Computed values

tetragonal CoMn3Ni4 in P4/mmm, +2.4% [110] uniaxial strain, lateral dimensions fixed by MEAM (force field) (remark: not the ground state) -> strain-induced change in total energy 4.627 meV per atom, uniaxial stress (tension positive) 5.246 GPa
cubic Na3AsSe4 in I-43m by PET-OMAD-S+D3(BJ) (machine-learned potential) -> atomic volume 22.3 A^3/atom